First-principles data

amorphous InGaZnO<sub>4</sub> with a low mass density of 4.75 g cm⁻³, Ga atom (bonded to 4 O; 3.39 Å from the defect) at an O vacancy holding one H (charge -1; as H on metal; the missing O was bonded to 1 Ga and 2 Zn; nearest metals Ga at 1.8 Å, Zn at 2.3 Å, Zn at 2.7 Å, In at 3.1 Å and Ga at 3.8 Å) | r2SCAN (remark: such values missed their lab check; a learned potential made the glass; metals trap two of the electrons, and in HSE06 such forms are almost never as stable as charge +1) | quadrupole coupling C_Q of ⁷¹Ga -24.9 MHz | field-gradient asymmetry η 0.36